Calculated properties

DD-PBE0 on HSE06 geometries predicts that the O self-interstitial in ferroelectric orthorhombic HfO2 (charge -1, spin 1/2, about C1 symmetry, nucleus: O with 3 Hf at 2.05 to 2.14 Å, 2.48 Å from the atom with the most spin) (remark: this charge is never the stable one; the electron may be partly the host's own) has an isotropic part of the ¹⁷O hyperfine tensor of -5.92 MHz, an axial component of the ¹⁷O hyperfine tensor, (A∥ − A_iso)/2 of -5.33 MHz, an oxygen-17 quadrupole coupling constant (QCC) of 1.98 MHz and a Voronoi atomic spin population ρ of 0.029 electrons.

r2SCAN gives a Ga atom (bonded to 4 O; 3.26 Å from the defect) at interstitial H (charge +1; as a hydroxyl; nearest metals In at 2.4 Å, In at 2.6 Å, In at 2.7 Å, Zn at 2.7 Å and In at 3.1 Å) in amorphous multicomponent oxide with In, Ga and Zn cations in a mole ratio of 4:1:1 (remark: not checked against measurements; a learned potential made the glass; without the cell's charged background, about 0.2 eV higher per unit of positive charge; with the core hole its sign may differ) an initial-state contribution to the Ga 1s binding energy shift from the average over Ga atoms in the defect-free film of 0.44 eV and a defect-induced initial-state shift in the Ga 1s binding energy of the same atom of 0.08 eV.

PBE0-D3(BJ)/SMD//B3LYP-D4 predicts that ethylenediamine-assisted hydrolysis of the Si–O bond in Si(OH)F2-OSiH3 (SiO2 cluster model) in aqueous solution (3 additional explicit water molecules, 1 M etchant, associative mechanism) (remark: this method missed its lab check; the change with temperature is unreliable) has a log10 of the reaction rate per bond in 1/s from the Eyring equation at 80 °C with 1 M etchant of 6.7.

rev-vdW-DF2 gives the elementary step AlI2* + * → AlI* + I* on Cu(111) (remark: the saddle has no imaginary mode on a rigid slab) a r(Al···I) of the scissile bond in the transition structure of 3.19 Å, a net atomic Bader charges summed over the adsorbate in the transition state of 0.49 e and a zero-point energy correction to the forward activation energy of -0.01 eV.